Computed values

Measurements on SiO2 (amorphous) find an ionisation energy of 9.4 eV. We ran HSE06@PBE on the (010) surface of SiO2 (space group Cc) (8.8 Å film) and found that its E_vac − E_VBM is 7.98 eV.
When an ultrathin sheet of ScGe₂SbSe₅ (space group P3m1) (1 layer thick) is calculated with HSEsol (remark: doubtful), the E_vac − E_VBM is 5.25 eV.
When the (010) surface plane of Cd₂ZnTe₃ (space group Imm2) (6.7 Å thick film) is calculated with optB88-vdW, the E_vac − E_VBM is 5.21 eV.
When the (010) surface plane of ordered Ba₀.₅Sr₀.₅FI (space group P2₁/m) (9.1 Å thick film) is calculated with LDA, the E_vac − E_VBM is 6.14 eV.